the decomposition of SiBr₃* to SiBr₂* and Br* on the Sc/Si-terminated (010) surface of ScSi indexed with c < a < b was studied in r²SCAN+rVV10//rev-vdW-DF2 (remark: not checked against measurements), where its reaction energy (each species adsorbed separately) equals -1.43 eV.
Within rev-vdW-DF2, an ordered monolayer of the thiol C10H5F17S (R-SH → RS* + ½ H2, R = 1H,1H,2H,2H-perfluorodecyl) on bare Nb(110) (3.26 molecules per nm², 1 per cell) (remark: this kind of calculation missed its lab check; such changes were mostly too negative) is found to have a change in work function on coating of 0.11 eV.
Within binary-encounter-Bethe (BEB) theory on Hartree-Fock orbitals with an ωB97M-V threshold, gaseous MgEtCl (name: chloro(ethyl)magnesium) (remark: this method missed its lab check) is found to have a peak total electron-impact ionization cross section of 11.8 Å².
Within harmonic transition-state theory on rev-vdW-DF2, the reaction CHNH2* → CNH2* + H* on Al/Cu-terminated θ-CuAl2(101) (remark: this method missed its lab check on barriers) is found to have a log10 of the forward rate constant in s⁻¹ (200 °C) of 2.7, a log10 of the forward rate constant in s⁻¹ (300 °C) of 4.7, a log10 of the forward rate constant in s⁻¹ (400 °C) of 6.2 and a log10 of the backward rate constant in s⁻¹ (300 °C, per site at unit coverages) of 7.4.
Within r²SCAN ΔSCF on r²SCAN+rVV10 geometries, a surface Ga atom (bonded to 4 O, and to O of the adsorbate; 2.3 Å below the adsorbate-free surface's top heavy atom) beside the adsorbed product of the step O-SnMe(NMe2)2* + H2O → O-SnMe(NMe2)(OH)* + HNMe2 (earlier: SnMe(NMe2)3 binds at O-H and loses NMe2 as HNMe2) on amorphous InGaZnO4 with 6.9 OH per nm² (coverage 0.86 per nm²) (remark: its lab check passed, but had no case like this; one small patch, and a learned potential made the glass; the surface is metastable, as it has a lower form; its calibration, in a metal, may not carry over; the product may have lower forms) is found to have a core-level Ga 2p3/2 binding energy (from the vacuum level of the adsorbate-free surface, calibrated to one measured line) of 1122.23 eV.
tetragonal P42/nmc ZrO₂ co-doped with La on 6.25% of cation sites and H on 3.12% of anion sites (fully relaxed, single Zr₃₀La₂O₆₂H₂ SQS) was studied in HSE06 on r²SCAN+rVV10 geometries (remark: not checked against measurements), where its calculated band gap (counting any defect levels) equals 5.25 eV.
Within HISS, a phosphorus-for-silicon substitution adjacent to a silicon vacancy defect in zincblende SiGe (space group #216) (atomically ordered alloy, net magnetization 1 μB/cell (q = 0), 2 μB/cell (q = -1)) (remark: the spin is unsure; the same atoms are lower as another defect; such values missed their lab check) is found to have a relaxation energy (charge 0, from the geometry of charge -1) of 0.18 eV, a Huang Rhys factor (charge 0, from the geometry of charge -1) of 13, an effective phonon energy (charge 0, along the 0/-1 configuration coordinate) of 14 meV, a relaxation energy (charge -1, from the geometry of charge 0) of 0.18 eV, a Huang Rhys factor (charge -1, from the geometry of charge 0) of 12 and an effective phonon energy (charge -1, along the 0/-1 configuration coordinate) of 15 meV.
an isolated O adatom on Zr(0001) was studied in RPBE (remark: the same calculation in r2SCAN+rVV10 missed its lab check on barriers; the program warned about an electronic state; the slab's magnetism may be an artefact), where its hopping diffusion barrier in the easiest direction equals 0.748 eV.